Calculated properties

Calculations on cleavage of SiH2I2* into SiH2I* and I* on CsCl-structured RuSi(110) with Ru/Si termination and 14.4 preadsorbed Si per nm² (0.97 nm² cell) with harmonic transition-state theory on optB88-vdW//rev-vdW-DF2 (remark: the same calculation in rev-vdW-DF2 missed its lab check on clean surfaces' barriers) yield a log10 of the forward rate constant in s⁻¹ (200 °C) of 5.3, a log10 of the forward rate constant in s⁻¹ (300 °C) of 6.6, a log10 of the forward rate constant in s⁻¹ (400 °C) of 7.5 and a log10 of the reaction probability per collision from the gas (300 °C) of -4.9.

With RPBE//rev-vdW-DF2, we obtain for cleavage of chlorine from surface-bound AlClF, with AlF and Cl both staying adsorbed, on NiAl(100) terminated by aluminum an activation barrier from the adsorbed reactant of 0.28 eV.

Calculations on an Ag-on-Si substitution (AgSi) in Si2CN4 [Aea2, no. 41] with r2SCAN with HSE06 band edges (remark: less sure for a partly filled d or f shell; the host's gap may be too narrow) yield a transition level above valence band (+2/+1) of 0.87 eV, a transition level below conduction band (+2/+1) of 4.90 eV, a transition level above valence band (+1/-1) of 1.61 eV, a transition level below conduction band (+1/-1) of 4.17 eV, a transition level above valence band (-1/-2) of 2.45 eV and a transition level below conduction band (-1/-2) of 3.32 eV.

With r2SCAN molecular dynamics, we obtain for a recoiling O atom in InGaZnO4 (layered, Ga/Zn-ordered structure, axes b < a < c, bonded to 2 Ga and 2 Zn, 182-atom cell at 0 K, kicked along [0.08 1 0.03], 40° from pointing at a bonded neighbour, on a line that passes 0.6 Å from the O atom 3.2 Å ahead) (remark: this method missed its lab check in oxides; may be off, as a trajectory didn't conserve energy well; may depend on the k-points and the cell's size; from the kinematics of one head-on collision with a free atom) a minimum Xe ion energy to give the threshold recoil (for any lasting damage) of 42.3 eV and a minimum electron energy to give the threshold recoil (for any lasting damage) of 108 keV.

Calculations on an ordered monolayer of the phosphonic acid C7H9O3P (R-PO(OH)2 → RPO3H* + ½ H2, R = benzyl) on bare Rh(111) with rev-vdW-DF2 (remark: this kind of calculation missed its lab check) yield a packing density with the lowest energy per molecule (out of 3.22, 4.02 and 4.6) of 3.22 molecules/nm².

Calculations on Ba- and W-codoped o-HfO2 (Pca2₁), Ba at 6.25% and W at 6.25% of the cation sublattice (stress-free, one quasi-random Hf28Ba2W2O64 cell, uniform polarization reversal through the tetragonal structure) with HSE06 on r2SCAN+rVV10 geometries yield a theoretical band gap (at the transition state) of 4.18 eV.

With HSE06 hybrid DFT, we obtain for a complex of the As vacancy and a C-on-As substitution (VAs–CAs) in cubic GaAs (charge -1, spin 1/2, about C1 symmetry, nucleus: Ga with 3 As at 2.48 to 2.49 Å, with the most spin) (remark: this charge is never the stable one; the isotropic part lacks core polarization) an isotropic ⁶⁹Ga hyperfine coupling a of 2012 MHz and an axial ⁶⁹Ga hyperfine coupling b (A∥ = a + 2b) of 69.3 MHz.

With PBEsol ΔSCF on r2SCAN+rVV10 geometries, we obtain for a surface Hf atom (bonded to 5 O and F, and to C of the adsorbate; 3.3 Å below the adsorbate-free surface's top heavy atom) beside intact adsorbed GaMe3 on am-HfO2 with a surface F concentration of 6.7 at./nm² (coverage 0.84 per nm²) (remark: its lab check passed, but had no case like this; one small patch, and a learned potential made the glass; the surface is metastable, as it has a lower form; less sure for a transition metal in a compound) a core-level Hf 4f7/2 binding-energy shift (relative to the substrate's own line) of 0.70 eV.

With HSE06 ΔSCF, we obtain for an O atom (bonded to 3 Al at 1.82 to 1.88 Å and 1 Zn at 2.23 Å; 4.6 Å from the defect's centre; 0.2 Å into the amorphous Al2O3 from the interface) at an O vacancy (charge +2; 2.2 Å into the amorphous InGaZn4O7 from the interface) in a stack of amorphous Al2O3/amorphous InGaZn4O7 heterostructure (remark: atoms' shifts narrowly missed their lab check; one small model of the interface) a core-level O 1s binding-energy shift (relative to the mean line inside the amorphous Al2O3 without the defect) of 1.89 eV.

Calculations on an ordered monolayer of the phosphonic acid C11H23O3P (R-PO(OH)2 → RPO3H* + H*, R = undec-10-enyl, H* on a surface anion) on pristine (110) surface of rutile TiO2 (2.61 molecules per nm², 1 per cell) with rev-vdW-DF2 (remark: this kind of calculation missed its lab check; sensitive to the slab's thickness; such changes were mostly too negative) yield a change in work function on coating (the step in the vacuum level, with no band bending) of -1.02 eV.

With HSE06 hybrid DFT, we obtain for Ga on Hf's site near the interface of amorphous HfO2 on amorphous InGa3Zn2O8 (6.1 Å into the amorphous HfO2 from interface 1, at a site bonded to 7 O) (remark: one site in one model; this method missed its lab check) an isotropic O-17 hyperfine coupling of the atom with the most spin (charge state 0) of -42.2 MHz.

Calculations on the aqueous cleavage of the Si-O bond of Si(OH)2-O in the ring Si(OH)2O(SiH2O)3 (a cluster model of SiO2) by HF with H3PO4 (3 further explicit waters, etchant at 1 mol/L, its parts already together, associative path) with ωB97M-V/SMD//B3LYP-D4 (remark: this method missed its lab check) yield an electronic energy of the reactant complex relative to the separated reactants of -45.6 kJ/mol, an electronic energy of the first transition state relative to the separated reactants (Si-F forms and H transfer) of -20.7 kJ/mol, an electronic energy of the intermediate relative to the separated reactants (adduct) of -36.3 kJ/mol, an electronic energy of the second transition state relative to the separated reactants (Si-O breaks and H transfer) of -24.7 kJ/mol and an electronic energy of the product complex relative to the separated reactants of -58.1 kJ/mol.

With r2SCAN ΔSCF on HSE06 geometries, we obtain for a Hf atom (bonded to 6 O at 2.02 to 2.22 Å and 1 H at 2.20 Å; bonded to the added H; 3.4 Å into the amorphous Hf0.5Zr0.5O2 from the interface) at interstitial H (charge -2; spin moment 1 μB; 4.5 Å into the amorphous Hf0.5Zr0.5O2 from the interface) in a stack of amorphous Hf0.5Zr0.5O2 on amorphous SiO2 (remark: atoms' shifts narrowly missed their lab check; one small model of the interface; the mean of any spin-split line; includes a wider rearrangement of the stack; includes a move of the unpaired electrons, which photoemission may not show; the frozen core made Hf's shifts 21% too large in test molecules) a core-level Hf 4f binding-energy shift (relative to the mean line inside the amorphous Hf0.5Zr0.5O2 without the defect) of -1.12 eV.

Calculations on the band of the skeletal bend at CH bonded to two C and Pt (mixed with the skeletal bend at C bonded to three C and Pt; one mode per cell) at the reacting site after the step Pt(MeCp)Me3 → C9H15Pt* + H* (Pt(MeCp)Me3 dissociates at a C-H bond of the ring's methyl) on Ir(111), with a quarter layer of O in fcc hollows (2×2) (1.0 nm² cell) with r2SCAN+rVV10 (remark: not checked against measurements; the product may have lower forms) yield an infrared intensity (per cell, field normal to the surface) of 4.8 km/mol.

Calculations on substitutional Cl on the O site in amorphous In-Ga-O (In:Ga = 1:5) with DD-PBE0 (remark: a learned potential made the glass; not checked against measurements; the sites that gave a value needn't be typical) yield a standard deviation over sites of the reaction energy of filling the O vacancy (from ½Cl2, charge +2 when empty and +1 when filled, Fermi level at the conduction band minimum) of 0.73 eV.

Calculations on graphene-supported Nb_3 cluster (lowest flat-lying form) with r2SCAN+rVV10 yield a shortest Nb-Nb distance within the cluster of 2.40 Å, a shortest distance to a surface C atom of 2.24 Å, a net Bader charge on the cluster of 1.43 e, a net Hirshfeld spin moment on the cluster of 0.9 μB and an adhesion energy against the free cluster frozen in this shape (positive if bound) of 3.37 eV.

Calculations on Ti on Mg's site next to a vacancy of O in MgO [Fm-3m] (charge -1, spin 3/2, about C4v symmetry, nucleus: O with 5 Mg at 2.07 to 2.09 Å and 1 Ti at 2.36 Å, 2.36 Å from the atom with the most spin) with DD-PBE0 on HSE06 geometries yield an isotropic ¹⁷O hyperfine coupling a of 0.64 MHz, an axial ¹⁷O hyperfine coupling b (A∥ = a + 2b) of 0.14 MHz, a quadrupole coupling eQVzz/h of ¹⁷O of -0.11 MHz and a net spin on the atom (in its Voronoi cell) of 0.022 electrons.

Calculations on interstitial Ir in β-Si3N4 [P63/m] (charge +1, spin 1, about S6 symmetry, nucleus: Ir with 6 N at 2.46 Å and 6 Si at 2.81 Å, part of the defect and with the most spin) with PBEsol on HSE06 geometries yield a net spin on the atom (in its Voronoi cell) of 1.444 electrons.

Calculations on gaseous BCl2(iPr-amd) (name: dichloro(N,N'-diisopropylacetamidinato)borane) with ωB97X-D3(BJ) yield a zero-point energy of 6.912 eV.

Calculations on interstitial Cr in 2H-MoSe2 [P63/mmc] with HSE06 hybrid DFT (remark: a lower state may be missing; this method missed its lab check) yield a lowest stable charge of 0.00 e.

With BEEF-vdW on rev-vdW-DF2 geometries, we obtain for an ordered monolayer of the alkyne C8H6 (R-C≡CH → RCC* + ½ H2, R = phenyl) on pristine Ta(110) (remark: not checked against measurements; a small difference, which magnifies errors) a reaction energy per added molecule (on going from 3.72 to 4.35 per nm², negative if favourable) of -3.6 eV and a reaction energy per added molecule (on going from 4.35 to 5.21 per nm², negative if favourable) of -0.2 eV.

Calculations on an In atom (with a share of the trapped electrons; neighbours O at 2.15, 2.28, 2.38 and 2.41 Å; nearest metal In at 3.02 Å; 3.02 Å from the defect) at interstitial H (charge -1; as a hydroxyl; nearest metals In at 2.8 Å, In at 2.8 Å, In at 3.0 Å, In at 3.0 Å and In at 3.2 Å) in amorphous In-Ga mixed oxide with a molar In-to-Ga ratio of 2:1 with r2SCAN meta-GGA (remark: not checked against measurements; a learned potential made the glass; metals trap two of the electrons, and in HSE06 such forms are almost never as stable as charge +1; includes a lasting rearrangement of the glass; without the cell's charged background, about 0.2 eV higher per unit of positive charge; with the core hole its sign may differ) yield an initial-state In 1s binding-energy shift (relative to its element's mean in the defect-free film) of 0.35 eV and an initial-state In 1s binding-energy shift (relative to the same atom without the defect) of -0.16 eV.

Calculations on the reaction O-AlEt2* + H2O → O-AlEt(OH)* + C2H6 (co-reactant's ligand exchange; following O-H* + AlEt3 → O-AlEt2* + C2H6; the grafted Al is bonded to one O and one OH of the surface) on hydroxylated hexagonal La2O3(0001), with 10.0 OH per nm² (1.20 nm² cell) with r2SCAN+rVV10 (remark: the saddle covers only a later part of the step) yield a Bader charge of the reacting Al atom at the transition state of 2.50 e and a Bader charge of the reacting C atom at the transition state of -0.46 e.

Calculations on a short-circuited capacitor of tetragonal P4mm PbZr0.5Ti0.5O3(001) with TiN(001) electrodes (16 cation planes thick, ending in (Zr,Ti)O2 below and PbO above, ordered alloy, rock-salt TiN strained to fit the film, abrupt single-domain model, polarized toward the top interface) with RPBE on r2SCAN+rVV10 geometries (remark: the same calculation in HSE06 missed its lab check; the electrode is strained by up to 5.5%; sensitive to spin; a band edge may be pinned at the Fermi level) yield an electron barrier (interface that the polarization points away from) of 0.28 eV, an electron barrier (interface that the polarization points toward) of 0.25 eV, a hole barrier (interface that the polarization points away from) of 2.21 eV and a hole barrier (interface that the polarization points toward) of 2.24 eV.

With r2SCAN meta-GGA, we obtain for vacancy-compensated Ho-doped HfO2 (monoclinic, P21/c) with 18.8% Ho on cation sites and 4.69% vacancies on O sites (stress-free, one quasi-random Hf26Ho6O61 cell) a mean static permittivity (at fixed strain) of 17.1, a lowest principal static permittivity (at fixed strain) of 15.2, a middle principal static permittivity (at fixed strain) of 17.5 and a highest principal static permittivity (at fixed strain) of 18.5.

With HSE06 on r2SCAN geometries, we obtain for an In atom (bonded to 5 O; 3.53 Å from the defect) at an O vacancy holding one H (charge -1; as H on metal; the missing O was bonded to 1 In and 2 Ga; nearest metals Ga at 1.6 Å, In at 1.7 Å, Ga at 2.1 Å, In at 3.5 Å and In at 3.6 Å) in amorphous 4:1:1 indium-gallium-zinc oxide (remark: such values missed their lab check, which had only other elements; a learned potential made the glass; it may ionize in a larger cell; metals trap two of the electrons, and in HSE06 such forms are almost never as stable as charge +1; the sign means little, as η is near 1) a quadrupole coupling C_Q of ¹¹⁵In of -339 MHz.

Calculations on an O atom (bonded to 3 In at 2.03 to 2.11 Å) in amorphous In-Ga-Zn oxide (In:Ga:Zn = 3:1:1) (defect-free, quenched sample 8) with LAK on r2SCAN geometries (remark: such values missed their lab check; a learned potential made the glass) yield a quadrupole coupling C_Q of ¹⁷O of 4.73 MHz.

With a mean-field microkinetic model on r2SCAN+rVV10//rev-vdW-DF2 (worse than guessing on published processes), we obtain for thermal atomic layer deposition of MoSi2 from MoCl4 followed by SiHCl3 and then H2 on the Mo/Si-terminated (110) surface of tetragonal MoSi2 (doses: 10 Pa for 2 s then 100 Pa for 10 s then 100 Pa for 10 s, with 5 s purges) (remark: this model missed its lab check; some by-products' volatility is assumed; a dose's limit may be the assumed depth at some temperatures; near this end, the outcome rests on a by-product's vapour pressure, which is very unsure) a highest temperature of the ALD window (scanned from 50 to 400 °C) of 400 °C.

Calculations on a bilayer of GaSe-type GaInSe2 (Se-Ga-In-Se from the bottom) in AbbA CbbC stacking (sites lettered from the bottom, anions in capitals) with HSE06-D3(BJ) on r2SCAN+rVV10 geometries (remark: not checked against measurements) yield an electrostatic potential step (vacuum above minus below) of -503.6 mV.

Calculations on the reaction Ni(CH2CHCH2)(Cp)* → Ni(CH2CHCH2)* + (Cp)* on Ni/Si-terminated NiSi(111) precovered with 3.5 CH3 per nm² (1.16 nm² cell) with harmonic transition-state theory on optB88-vdW//rev-vdW-DF2 (remark: the same calculation in rev-vdW-DF2 missed its lab check on clean surfaces' barriers; the barrier may be far too high, as the path may not begin at the reactant's lowest pose; the layer rearranges into a higher form than its reference, and a lower one may exist; may be too fast, as any rise to the separated fragments isn't counted) yield a log10 of the reaction probability per collision from the gas (300 °C, if the layer doesn't block it) of -1.4.

Calculations on AlH(CH3)2 adsorbed on Al-terminated RuAl(100) precovered with 5.6 Cl per nm² (1.07 nm² cell) with rev-vdW-DF2 (remark: the search may have missed a lower arrangement of the layer) yield a net Bader charge on the adsorbate of -0.19 e, a work function change on adsorption of -0.57 eV and a highest harmonic wavenumber of the adsorbate of 3014 cm-1.

Calculations on Ni(tmeda)Cl2* + Al(C2H5)2* → Ni(tmeda)Cl* + Al(C2H5)2Cl* on Al-terminated Ni2Al3(10-11) (tmeda: tetramethylethylenediamine) with RPBE//rev-vdW-DF2 yield an activation barrier from the separately adsorbed reactants of 0.88 eV.